DFT results

compound	space group	case	theory	result
In2Al2BP5	Cm	+2.4% biaxial strain in the (010) plane	PET-MAD-S 1.6 (machine-learned potential)	energy difference ΔE with respect to the unstrained lattice 13.13 meV atom⁻¹; avg. in-plane stress (+ = tension) 4.214 GPa
Co3PdNi4	C2/m, #12	-2% (100) biaxial strain	SevenNet-0 (machine-learned potential)	energy difference ΔE with respect to the unstrained lattice 5.895 meV atom⁻¹; avg. in-plane stress (+ = tension) -4.316 GPa
pyrochlore yttrium zirconate	-	+3.6% axial strain in the [001] direction	r2SCAN	energy difference ΔE with respect to the unstrained lattice 13.60 meV atom⁻¹; uniaxial stress (+ tensile, − compressive) 9.502 GPa
Tl2Cu2ZrSe4	C2/m, #12	-1% (001) biaxial strain	r2SCAN	energy difference ΔE with respect to the unstrained lattice 1.448 meV atom⁻¹; avg. in-plane stress (+ = tension) -0.880 GPa
Nb3MoRu2	P4/mmm, #123	+2% (001) biaxial strain	PBEsol	energy difference ΔE with respect to the unstrained lattice 15.14 meV atom⁻¹; avg. in-plane stress (+ = tension) 8.100 GPa
Hf4MoSi3	I4/mcm, #140	+1.6% biaxial strain parallel to (110), zero out-of-plane strain	SevenNet-0 (machine-learned potential)	energy difference ΔE with respect to the unstrained lattice 9.052 meV atom⁻¹; avg. in-plane stress (+ = tension) 5.125 GPa
Ti5RuFe4	P4/mmm	+2.4% uniaxial strain along [110]	SevenNet-0 (machine-learned potential)	energy difference ΔE with respect to the unstrained lattice 1.686 meV atom⁻¹; uniaxial stress (+ tensile, − compressive) 1.623 GPa
Cu4P3S4	P-1	-1.6% biaxial strain in the (001) plane	r2SCAN	energy difference ΔE with respect to the unstrained lattice 3.005 meV atom⁻¹; avg. in-plane stress (+ = tension) -1.689 GPa
Cd2Hg2STe3	P3m1, #156	-1% (0001) biaxial strain	r2SCAN	energy difference ΔE with respect to the unstrained lattice 1.518 meV atom⁻¹; avg. in-plane stress (+ = tension) -0.745 GPa
In2Ga2AsSb3	R-3m, #166	-0.75% axial strain in the [0001] direction	r²SCAN-L	energy difference ΔE with respect to the unstrained lattice 0.538 meV atom⁻¹; uniaxial stress (+ tensile, − compressive) -0.334 GPa
hafnium pentatelluride	Cmcm, #63	-1.5% axial strain in the [001] direction	r²SCAN+D3(BJ)	energy difference ΔE with respect to the unstrained lattice 1.348 meV atom⁻¹; uniaxial stress (+ tensile, − compressive) -0.945 GPa
Cu2ZnGeTe4	I-42m	-0.5% biaxial strain in the (110) plane	PET-OMAD-S (machine-learned potential)	energy difference ΔE with respect to the unstrained lattice 0.341 meV atom⁻¹; avg. in-plane stress (+ = tension) -0.435 GPa
TiFe4Ir	F-43m, #216	+1.2% axial strain in the [001] direction	MACE-MPA-0 (machine-learned potential)	energy difference ΔE with respect to the unstrained lattice 1.146 meV atom⁻¹; uniaxial stress (+ tensile, − compressive) 2.392 GPa
CuZr	Pm-3m	+4.5% uniaxial strain along [111], other dimensions held	MEAM (force field)	energy difference ΔE with respect to the unstrained lattice 20.05 meV atom⁻¹; uniaxial stress (+ tensile, − compressive) 7.721 GPa
Sc3AlN4	P2/m, #10	-0.75% (100) biaxial strain	PBEsol	energy difference ΔE with respect to the unstrained lattice 1.924 meV atom⁻¹; avg. in-plane stress (+ = tension) -3.735 GPa
TaAg8	I4/mmm	+1.6% biaxial strain in the (001) plane	PET-OMat-S (machine-learned potential)	energy difference ΔE with respect to the unstrained lattice 0.747 meV atom⁻¹; avg. in-plane stress (+ = tension) 0.295 GPa
Co3Cu	P-6m2, #187	+0.8% (0001) biaxial strain	PET-OMat-S (machine-learned potential)	energy difference ΔE with respect to the unstrained lattice 1.613 meV atom⁻¹; avg. in-plane stress (+ = tension) 2.833 GPa
L12 TiRh3	-	sheared by +5.4% between the [110] and [001] axes	PET-MAD-S 1.6 (machine-learned potential)	energy difference ΔE with respect to the unstrained lattice 20.88 meV atom⁻¹; τ_shear 8.742 GPa
Sc2Te3	Fddd	+0.5% biaxial strain in the (100) plane	r2SCAN	energy difference ΔE with respect to the unstrained lattice 0.330 meV atom⁻¹; avg. in-plane stress (+ = tension) 0.394 GPa
B2NSb	-	freestanding sheet, +2.25% in-plane biaxial strain	PBEsol	energy difference ΔE with respect to the unstrained lattice 10.45 meV atom⁻¹; average in-plane stress (tensile positive) 2.215 N/m
Sr4PdAu3	Pmm2, #25	+0.75% axial strain in the [001] direction	MACE-MPA-0 (machine-learned potential)	energy difference ΔE with respect to the unstrained lattice 0.213 meV atom⁻¹; uniaxial stress (+ tensile, − compressive) 0.304 GPa
PuGa2	P6/mmm, #191	+2.25% biaxial strain parallel to (11-20), zero out-of-plane strain	SevenNet-l3i5 (machine-learned potential)	energy difference ΔE with respect to the unstrained lattice 15.16 meV atom⁻¹; avg. in-plane stress (+ = tension) 5.187 GPa
NaLaTi2O6	P4/mmm	+1% biaxial strain in the (100) plane	PET-OMAD-S (machine-learned potential)	energy difference ΔE with respect to the unstrained lattice 2.531 meV atom⁻¹; avg. in-plane stress (+ = tension) 3.401 GPa
K2NiF4-type dicalcium germanate	-	+1.5% biaxial strain parallel to (100), zero out-of-plane strain	rigid-ion Morse (force field)	energy difference ΔE with respect to the unstrained lattice 5.995 meV atom⁻¹; avg. in-plane stress (+ = tension) 5.228 GPa